## germanium, Al_Ge–Li_i complex, 0 charge state, lattice parameters fixed at experimental values
r²SCAN results
remark: such values missed their lab check; one k-point can split like atoms by about 0.3 eV
initial-state Ge 2p core-level shift (CLS) in binding energy vs. pristine bulk, mean over 3 atoms 2.3 Å from the defect centre: -0.34 eV
initial-state Ge 2p core-level shift (CLS) in binding energy vs. pristine bulk, mean over 3 atoms 3.2 Å from the defect centre: 0.11 eV
Ge 2p binding energy shift relative to defect-free bulk in the initial-state approximation (single atom 3.7 Å from the defect centre): -0.48 eV
initial-state Ge 2p core-level shift (CLS) in binding energy vs. pristine bulk, mean over 3 atoms 3.8 Å from the defect centre: 0.13 eV
Ge 2p binding energy shift relative to defect-free bulk in the initial-state approximation (single atom 4.2 Å from the defect centre): -0.04 eV
initial-state Ge 2p core-level shift (CLS) in binding energy vs. pristine bulk, mean over 3 atoms 5.0 Å from the defect centre: -0.08 eV